Computed values

crystal  symmetry  case  method  result
Au  Fm-3m, cubic  substitutional tungsten  optB86b-vdW on r2SCAN geometries  local magnetic moment on W 0 μ_B
Ag  Fm-3m, cubic  tungsten diffusion by exchange with a vacancy, Ag-site substitutional–vacancy pair, vacancy also on the Ag site  optB86b-vdW on r2SCAN geometries  μ(W) in the lowest-energy state 1.14 μ_B